Crystal & Symmetry & System & Theory & Remark & Result \\
\hline
wurtzite GaN with 12.5% Li and 12.5% P on the cation sublattice & - & cell and ions relaxed to zero stress, single Ga$_{36}$Li$_{6}$P$_{6}$N$_{48}$ SQS cell & r2SCAN+rVV10 & - & cell volume normalised by the number of cation sites 22.14 Å^3; c/a axial ratio 1.635; mean wurtzite u value 0.3832 \\
amorphous InGaZnO$_{4}$ with a surface OH density of 6.9 nm⁻² & - & N atom (bonded to 2 C and Sn, and to Ga of the surface; one of 2 alike) of intact adsorbed Sn(NMe2)4, adsorbate coverage of 0.86 per nm² & r2SCAN on r2SCAN+rVV10 geometries & one small patch, and a learned potential made the glass; the surface is metastable, as it has a lower form; at best metastable, as a reacted form is lower & atoms-in-molecules (AIM) charge on N in the ground state -1.20 e; final-state Bader charge of N, including the core-hole charge -1.18 e; adsorbate Bader electron gain in the core-hole state (overstates charge transfer) 0.21; full span of initial-state N 1s XPS shifts within the set of like atoms (highest − lowest) 0.18 eV \\
Si-terminated bare CoSi$_{2}$(111) surface (outermost trilayer Si-Co-Si) & - & surface Co atom (bonded to 7 Si, and to N of the adsorbate; 0.2 Å below the adsorbate-free surface's top heavy atom) beside intact adsorbed N2, adsorbate coverage of 0.91 per nm² & r2SCAN on r2SCAN+rVV10 geometries & - & atoms-in-molecules (AIM) charge on Co in the ground state -0.47 e; final-state Bader charge of Co, including the core-hole charge -0.31 e \\
O-precovered Ru(0001) (0.25 ML, hcp sites, 2×2) & - & N atom (bonded to H and 2 Si) of intact adsorbed SiMe3(NHSiMe3), adsorbate coverage of 0.99 per nm² & RPBE ΔSCF on r2SCAN+rVV10 geometries & its lab check passed, but had no case like this & N 1s core-level binding energy (CLBE, Fermi-level reference, aligned to one measured peak) 397.54 eV \\
amorphous HfO2 with 6.7 OH per nm² & - & p-toluidine adsorbed, 1.19 nm² cell & r2SCAN+rVV10 & one patch of a glass that a learned potential made & adsorption-induced change in cell dipole moment, positive with the positive end outward 0.22 e Å; zero-point vibrational energy correction to E$_{ads}$ 0.08 eV; ΔS$_{ads}$ (harmonic, 250 °C, 1 bar) -204 J/(mol K) \\
4H-SiC & P63mc & Ga on C's site, 4H polytype, hexagonal (h) C site, charge +2, 3 unpaired electrons & r2SCAN meta-GGA & - & off-center displacement of Ga 0.02 Å \\
gas-phase dissociative ionization e⁻ + Co(acac)2 → Co(acac)⁺ + acac + 2 e⁻ & - & acac: acetylacetonato & ωB97M-V//ωB97X-D3(BJ) & not checked against measurements & 0 K thermochemical threshold energy 11.13 eV \\
cubic CoSi & P2$_{1}$3 & off-center B on Co's site & r2SCAN + defect scattering theory & not checked against measurements; only the initial slope, as a whole at.% may add far less; may not be converged with the cell's size & residual resistivity increase per at.% of defects, dilute limit 2120 μΩ cm per at.% \\
gas-phase dissociative electron attachment e⁻ + Mo(NtBu)Br → MoBr + NtBu⁻ & - & - & B2GP-PLYP-D3(BJ)//ωB97X-D3(BJ) & not checked against measurements & 0 K thermochemical threshold energy 4.65 eV \\
aqueous-phase Si–C bond cleavage by H2O in a Si(CH$_{3}$)$_{3}$-CH$_{3}$ cluster model of low-k organosilicate glass & - & 3 further explicit waters, in pure water, dissociative path & ωB97M-V/SMD//B3LYP-D4 & this method missed its lab check & maximum Gibbs energy rise from the reactants or any minimum to a later transition state at 25 °C 216.9 kJ mol⁻¹; log₁₀(k$_{TST}$/s⁻¹) per bond (pure H₂O, 25 °C) -25.2 \\
P42/nmc-phase Hf$_{0.5}$Zr$_{0.5}$O$_{2}$ (tetragonal) & - & epitaxial constraint: polar phase (001), biaxial strain +1%, orientation of lowest energy for this phase, 1 SQS, Hf$_{16}$Zr$_{16}$O$_{64}$ & DFT-LDA & not checked against measurements & tr(ε$_{∞}$)/3 5.35 \\
isolated Ti adatom on an unsupported GaS monolayer & - & - & r2SCAN+rVV10 & not checked against measurements & E$_{f}$^0 referenced to hcp titanium 2.18 eV \\
indium zinc oxide (amorphous, 1 In per 1 Zn) & - & O atom (neighbours Zn at 1.93 Å (which has 4 O), Zn at 1.96 Å (4 O), Zn at 2.01 Å (4 O), In at 2.22 Å (6 O)), no defects, quench #3, broadening = 1 eV, energy calibrated to expt. ZnO peak & r2SCAN with a full core hole & not checked against measurements; a learned potential made the glass & oxygen K-edge photoabsorption cross section at peak 1 of 2 0.92 Mb; O K-edge absorption cross section at the 2nd of 2 peaks 1.03 Mb \\
hydrogenated amorphous SiCN with 39 atomic percent hydrogen (simulated as Si$_{36}$N$_{22}$C$_{28}$H$_{54}$) & - & reaction Si-C + H2S → Si-SH + H-C of one molecule with one Si-C bond, single site chosen for a low-energy transition state: bond length 1.92 Å, Si under attack with 2 N and 2 C neighbors, departing C with 1 H and 3 Si neighbors and angles to the bond of 93°, 102° and 146° & PBE0-D3(BJ) on r2SCAN+rVV10 geometries & barely checked against measurements; the glass is a bond-switching model; probably about 0.2 eV too low, to judge by coupled cluster on molecules; a higher saddle may lie on the way & TS energy (relative to the isolated molecule and bare glass) 0.60 eV; energy barrier relative to the most stable pre-reaction complex at the bond 1.12 eV \\
glassy ZrO$_{2}$ & - & reaction Zr-O + NH3 → Zr-NH2 + H-O of one molecule with one Zr-O bond, one bond chosen for a low-lying TS, d(Zr–O) = 2.03 Å, ∠Zr–O–Zr = 106° and 110° from this bond, 7 O on the attacked Zr, 3 Zr on the leaving O & PBE0-D3(BJ) on r2SCAN+rVV10 geometries & a learned potential made the glass; the attacked bond doesn't fully break & calculated transition-state band gap at Γ 5.87 eV; calculated E$_{g}$(Γ) of the product cell 5.88 eV \\
amorphous In-Ga-Zn-O (In:Ga:Zn = 4:2:3) & - & In atom (bonded to 6 O; 3.48 Å from the defect) at interstitial H (charge -1; as H on metal; nearest metals Zn at 1.8 Å, In at 1.9 Å, Zn at 3.0 Å, Zn at 3.1 Å and In at 3.2 Å) & r2SCAN meta-GGA & not checked against measurements; a learned potential made the glass; usually not the lowest form at this charge; without the cell's charged background, about 0.2 eV higher per unit of positive charge; with the core hole its sign may differ & In 1s BE shift (initial state only) vs. mean In BE of the defect-free film 0.04 eV; defect-induced initial-state shift in the In 1s binding energy of the same atom -0.05 eV \\